According to TASK, interstitial C near the interface of SiO2 on 4H-SiC(11-20) (0.9 Å into the amorphous SiO2 from interface 1, bonded to 1 C + 2 Si at charge +2, bonded to 1 C + 2 Si at charge -2) (remark: one site in one model; includes a wider rearrangement of the stack; the same calculation in HSE06 missed its lab check) has a thermodynamic charge-state transition energy (+1/0) measured from the valence band top of 4H-SiC of 0.34 eV.